Within LDA, a (11-20)-oriented rhombohedral Cu₇Al surface (R-3m, no. 166) (d_slab = 5.2 Å) is found to have a work function of 4.58 eV.

The (100) surface of SrBe2N2 (I4/mcm) (11.2 Å film) was studied in revTPSS (remark: doubtful: it includes the strain energy of another functional's geometry), where its surface energy equals 2.19 J/m2.

Within PET-OMat-S (machine-learned potential), monoclinic Zr₄NiS₈ (C2/m, no. 12) is found to have a lowest optical phonon at the zone centre (negative if imaginary) of -54.11 cm⁻¹.

Within LDA, the (100) surface of Bi3Sb2Te2 (C2/m) (14.4 Å film) is found to have a density of states within about 0.2 eV of the Fermi level of 0.343 states/eV per atom.

Within PBEsol, the (110) surface of Cs2AgGaCl6 (Fm-3m) (10.8 Å film) is found to have an ionization energy of 6.39 eV.

Within r2SCAN+D3(BJ)-ATM, the (110) surface of NbMo3 (Fm-3m) (4.5 Å film) is found to have a surface energy of 3.12 J/m2.

The (100) surface of Ir3CuZn4 (I4/mmm) (8.4 Å film) was studied in HSE06 (remark: doubtful: it includes the strain energy of another functional's geometry), where its surface energy equals 1.73 J/m2.

W-site Sn (SnW) in monoclinic tungsten diarsenide (WAs₂) (C2/m, no. 12) (8.33% Sn-doped) was studied in r2SCAN, where its density of states within about 0.4 eV of the Fermi level equals 0.393 states/eV per atom.

Within r2SCAN, monoclinic Fe₃Pt₄Ni₂ (C2/m, no. 12) is found to have a shortest distance between two atoms of 2.551 Å.

Within HSE06, a neutral Ni vacancy (VNi) (site 1 of 2) in tetragonal WNi₃ (I4/mmm, no. 139) (36-atom supercell) is found to have a density of states within about 0.4 eV of the Fermi level of 0.466 states/eV per atom.

The (11-20) surface of YScAu2Ga2 (P-3m1) (4.4 Å film) was studied in r2SCAN+SOC, where its surface energy equals 1.43 J/m2.

trigonal YSc₄InN₆ (P-3m1, no. 164) was studied in HSE06, where its calculated widest gap near the Fermi level equals 1.334 eV and its calculated gap between filled and empty levels equals 1.334 eV.

Within PBEsol+U, NaNpCO5 (Pmn21) is found to have a largest spin moment on one atom of 1.540 μB.

Within vdW-DF-cx, rhombohedral Ba₃Be₃AsP₂H₃ (R3, no. 146) (remark: doubtful: it includes the strain energy of another functional's geometry) is found to have an energy of mixing from BaBePH and BaBeAsH in the P3m1 structure of -0.007 meV/atom.

Within r2SCAN, Pu-site Hf (HfPu) in cubic PuAl₂ (Fd-3m, no. 227) (1-in-16 replacement) (remark: doubtful: the cell isn't fully relaxed) is found to have a calculated gap between filled and empty levels of 0.000 eV.

Within PET-MAD-S 1.6 (machine-learned potential), hexagonal Ti₃Ir₂RhIn₃ (P-62m, no. 189) is found to have a bulk modulus of 148 GPa.